Simulation summary

According to rev-vdW-DF2, the (010) surface of Cd4ZnTe5 (Cm) (9.0 Å film) has an ionisation energy of 5.32 eV. At the HSE06 level, a neutral H interstitial in LuLaO2 (R-3m) (28-atom cell) shows a mean density of states in a window of roughly ±0.4 eV centred on E_F of 0.170 states/eV per atom. At the r²SCAN level, LaAgF4 (P4/mmm, tetragonal) shows a CBM effective mass of 0.57 m_0. At the r²SCAN level, the point defect Cd(In) in InCu3O2 (Ibam, orthorhombic) (16.7% Cd) shows a lattice parameter along the a axis of 7.074 Å, a b-axis lattice constant of 8.651 Å, a c-axis length of 5.894 Å, a mean distance between the dopant and its 2 nearest neighbours of 2.400 Å and a change in average atomic volume of -0.273 %. According to PBEsol, the point defect Sn(Ru) in CsCl-type ruthenium aluminide (1 in 16) has a mean density of states in a window of roughly ±0.4 eV centred on E_F of 0.636 states/eV per atom. According to PBEsol, the (11-20) face of LaIrAl2 (R3m, rhombohedral) (6.5 Å film) has a mean density of states in a window of roughly ±0.2 eV centred on E_F of 0.704 states/eV per atom. At the optB88-vdW level, the point defect Pb(Sn) in Cu2CdSnS2Se2 (C2, monoclinic) (1 in 4) (remark: doubtful: it includes the strain energy of another functional's geometry) shows a substitution energy E_sub of 0.68 eV. At the PBEsol level, RbKMn2Cl6 (Cmmm, orthorhombic) shows a theoretical VBM–CBM gap of 0.81 eV. At the r²SCAN level, the (100) surface of WRuNi2 (I-4m2) (5.5 Å film) shows an avg. NN distance r_NN of 2.505 Å, a separation of the film's two opposite outermost atomic planes of 3.843 Å and a shortest interatomic distance d_min of 2.462 Å. At the r²SCAN level, the (11-20) surface of SrMgAgZn (R3m) (4.7 Å film) shows an avg. NN distance r_NN of 2.841 Å, a separation of the film's two opposite outermost atomic planes of 2.684 Å and a shortest interatomic distance d_min of 2.716 Å. At the PBEsol level, the (001) surface of IrAl2 (Cmcm) (23.1 Å film) shows a surface formation energy of 1.92 J/m^2. According to r²SCAN, Ru3Ag2Cu2 (P-1, triclinic) has a mean density of states in a window of roughly ±0.4 eV centred on E_F of 0.876 states/eV per atom. At the r²SCAN level, the (110) face of V4Pt5Au (P4/mmm, tetragonal) (5.7 Å film) shows a workfunction of 4.92 eV. At the PBEsol level, the point defect V(Ti)[0] in Ti4TaGe3 (I4/mcm, tetragonal) (32-atom cell, from the pure elements) shows a formation energy E_f of 2.71 eV. According to optPBE-vdW, the (110) surface of LaTa2Fe3 (P4/mmm) (4.3 Å film) has a total magnetic moment per atom of 0.40 μ_B/atom. At the r²SCAN level, the point defect Ni(Cu)[0] (next to 8 Co, 2 Cu and 2 Ni) in Co5Ni3Cu2 (Pm, monoclinic) (40-atom cell) shows a mean density of states in a window of roughly ±0.4 eV centred on E_F of 0.897 states/eV per atom, a spin polarisation in the vicinity of the Fermi level of -70.11 %, a net magnetic moment of the simulation cell (spin only) of 46.47 μ_B and a maximum atom-resolved spin moment of 2.006 μ_B. According to HSE06, a slab cut parallel to the (100) plane of LaIrSn3 (about 10 Å thick (on the ordered crystal's own axes), with Ge for the outermost Sn) has a theoretical VBM–CBM gap of 0.00 eV. At the HSE06 level, the point defect Sr(Zn)[0] in SrMg2Zn2 (I4/mmm, tetragonal) (25-atom cell) shows a mean density of states in a window of roughly ±0.4 eV centred on E_F of 0.502 states/eV per atom. At the r²SCAN level, the (100) face of Y4ZnGa3 (Imm2, orthorhombic) (7.9 Å film) shows a surface formation energy of 1.25 J/m^2. At the rVV10 level, Sb12Se2Te21 (R3, rhombohedral) (middle pair) shows a theoretical energy gap between occupied and unoccupied states of 0.000 eV. At the rVV10 level, a neutral H interstitial in TaPtSSe3 (P3m1) (24-atom cell) shows a mean density of states in a window of roughly ±0.4 eV centred on E_F of 0.381 states/eV per atom. At the PBEsol level, the point defect v(O)[0] (site 4 of 4) in Ba2V5O9 (P4/mmm, tetragonal) (32-atom cell, from the pure elements) (remark: doubtful) shows a formation energy E_f of 5.76 eV. According to HSE06, the point defect Cd(Al)[0] (site 1 of 2) in CdAl2S3Se (P1, triclinic) (35-atom cell) has a theoretical largest gap near E_F of 3.022 eV, a theoretical energy gap between occupied and unoccupied states of 0.115 eV, a net magnetic moment of the simulation cell (spin only) of 1 μ_B and a maximum atom-resolved spin moment of 0.266 μ_B. According to r²SCAN, Sn7Ge9 (P3m1, trigonal) has a lattice parameter along the a axis of 4.280 Å and a c-axis length of 28.33 Å. At the DD-RSH-CAM level, Mg2AlGa3S4Se4 (P1, triclinic) shows a theoretical VBM–CBM gap of 3.95 eV. At the LDA level, a two-dimensional structure of Zr2TiS6 shows an electron affinity χ of 5.82 eV. At the r2SCAN+D3(BJ) level, Sc2ZrO (P63/mmc, hexagonal) shows a formation enthalpy of -1.63 eV atom⁻¹. At the MACE-MPA-0 (machine-learned potential) level, HfZr3P3O (Immm, orthorhombic) shows a VRH shear modulus G of 60.73 GPa, a polycrystalline Young's modulus (Hill) of 154.5 GPa, a highest zone-center phonon frequency of the computed cell of 389.4 cm^-1, a Hill-averaged Poisson ratio of 0.272, a polycrystalline longitudinal elastic wave velocity v_l of 5.289 km/s and a v_t (polycrystal) of 2.960 km/s. According to r²SCAN, Hf4Zr3N8 (C2/m) has a lattice parameter along the a axis of 9.051 Å, a b-axis lattice constant of 9.056 Å and a c-axis length of 6.401 Å. At the MACE-MPA-0 (machine-learned potential) level, Fe10SnPb (C2/m, monoclinic) shows a VRH shear modulus G of 63.65 GPa, a polycrystalline Young's modulus (Hill) of 167.9 GPa, a highest zone-center phonon frequency of the computed cell of 263.8 cm^-1, a formation energy referenced to the Cmmm phases of Fe5Sn and Fe5Pb of 0.574 meV atom⁻¹, a Hill-averaged Poisson ratio of 0.319 and a polycrystalline longitudinal elastic wave velocity v_l of 5.126 km/s. According to vdW-DF-C09, Se substituting for Zn in ZnWO4 (P2/c) (1 in 4) has a theoretical energy gap between occupied and unoccupied states of 1.289 eV. At the r²SCAN level, the (101) face of La2NiAl4Ge2 (I4/mmm, tetragonal) (8.3 Å film) shows a workfunction of 3.44 eV.